{"compound": "Li2Th(CN2)3", "space_group": "P3112", "system": "window: 120 400", "method": "r2SCAN", "Raman scattering efficiency of the strongest peak in the 120–400 cm⁻¹ range [10⁻⁹ per cm and steradian]": 128.1, "combined scattering efficiency of all Raman peaks from 120 to 400 cm⁻¹ (longitudinal optical phonons omitted) [10⁻⁹ per cm and steradian]": 663.3, "integrated intensity of the strongest Raman peak between 120 and 400 cm⁻¹ relative to the whole spectrum [%]": 10, "highest zone-centre vibrational wavenumber excluding the longitudinal-optical (LO) shift [cm-1]": 2236}
{"compound": "KTh2V3O12", "space_group": "C2/c", "system": "window: 120 400", "method": "r2SCAN", "Raman scattering efficiency of the strongest peak in the 120–400 cm⁻¹ range [10⁻⁹ per cm and steradian]": 258.2, "combined scattering efficiency of all Raman peaks from 120 to 400 cm⁻¹ (longitudinal optical phonons omitted) [10⁻⁹ per cm and steradian]": 809.2, "integrated intensity of the strongest Raman peak between 120 and 400 cm⁻¹ relative to the whole spectrum [%]": 15, "highest zone-centre vibrational wavenumber excluding the longitudinal-optical (LO) shift [cm-1]": 918}